Q: What does r2SCAN+rVV10 give for the reaction P-O + H2S → P-SH + H-O of one molecule with one P-O bond in BPSG with an atomic ratio B:P:Si = 3:2:14 (modeled as Si28B6P4O75) (at one 1.56 Å bond picked as typical, with the attacked P bonded to 4 O, and the leaving O to 1 P and 1 Si at an angle of 134° to the bond, in the product) (remark: the glass is a bond-switching model)?
A: The distance from the attacked P to the leaving O is 2.88 Å, the distance from the attacked P to the molecule's S is 2.06 Å, the distance from the molecule's S to the transferred H is 2.98 Å and the distance from the leaving O to the transferred H is 0.97 Å.